Calculated properties

AlH3(N(CH3)3) on Al/Co-terminated CoAl(110) with 3.3 PF3 nm⁻² preadsorbed, lateral cell area: 0.91 nm² | rev-vdW-DF2 | shortest adsorbate-to-substrate Al–Co bond distance: 2.32 Å | shortest adsorbate-surface Al-Al bond length: 2.56 Å | shortest adsorbate-to-substrate H–Co bond distance: 1.54 Å | shortest adsorbate-to-substrate H–Al bond distance: 1.89 Å | adsorbate Al–N bond length: 2.00 Å | adsorbate C–N bond length: 1.49 Å